Calculated properties

diffusion of the W self-interstitial along the (112)[1-10] symmetric tilt grain boundary in C11b WSi2 by RPBE (remark: not checked against measurements) -> segregation energy from the same defect in bulk WSi2 (negative if bound) -6.11 eV